[r²SCAN] O-vacancy defect in low-density a-InGaZnO₄ (5.24 g cm⁻³), 168-atom sample no. 6 (remark: a learned potential made the glass; not checked against measurements; corrected for the glass's own relaxation): activation energy for long-range migration out of the deepest trap site, charge +2 = 1.64 eV